formula	case	theory	Wiberg bond order from Te to the ligand's alcohol O	Wiberg bond order from Te to the ligand's carboxyl O	lowest Wiberg bond order from Te to hydroxide	highest Wiberg bond order from Te to hydroxide
[Te(C4H4O6)(OH)2] in aqueous solution	seesaw, singlet, ligand bound by 1 alcohol O and 1 carboxyl O, protonated at alcohol O and carboxyl O; ligand, in any protonation state: L-tartrate	ωB97M-V/SMD//B3LYP-D4 with no outer waters	0.70	0.38	0.71	0.74